{"compound": "HCOO adsorbed on Ru(10-15) with a precoverage of 8.9 CO nm⁻²", "system": "1.35 nm² cell", "method": "rev-vdW-DF2", "remark": "the search may have missed a lower arrangement of the layer", "minimum adsorbate–surface O–Ru distance [Å]": 2.12, "O-C bond length of the adsorbed species [Å]": 1.27, "C-H bond length of the adsorbed species [Å]": 1.11}